Calculated properties

When an isolated slab with 8 metal-atom layers built from bulk ferroelectric Pca21 HfO2 in the (101) orientation (P ∥ c, 2 H2O(ads) per face and 1 H⁺ transferred (+ face → − face) per 36 Å² cell) is calculated with r2SCAN+rVV10 (remark: not checked against measurements), the average M–O_3c bond length on the negative polar face is 2.11 angstrom, the mean QTAIM charge of O coordinated by 3 cations at the negative-polarization surface is -1.31 e, the average cation–OH bond length for 1-fold coordinated OH on the negative polar surface is 2.07 angstrom, the Bader charge averaged over OH species bonded to 1 cation at the surface with negative bound charge is -0.70 e, the mean bond length ⟨d⟩ between OH and its 2 cation neighbours on the face with negative bound charge is 2.19 angstrom and the avg. Bader partial charge of OH (bound to 2 cations, negative polar surface) is -0.70 e.